Calculated properties

Calculations on TiSi2(111) (Fddd) deposited on Bi2Al4O9(010) with r²SCAN+rVV10 (remark: this method failed a lab check: work of separation) yield an ideal work of separation of 0.922 J m⁻².
With r²SCAN+rVV10, we obtain for BaGeO3(001) deposited on Sb2Te3(0001) an ideal work of separation of 0.279 J m⁻², a minimum distance across the interface d_min of 3.01 Å and an interface dipole (ID) of -0.305 eV.
With r²SCAN+rVV10, we obtain for TiAl(110) deposited on SrO(100) (remark: this method failed a lab check: work of separation) an ideal work of separation of 0.797 J m⁻².
With r²SCAN+rVV10, we obtain for Cu3TaTe4(100) deposited on ScF3(100) an ideal work of separation of 0.249 J m⁻², a minimum distance across the interface d_min of 2.22 Å and an interface dipole (ID) of 0.0332 eV.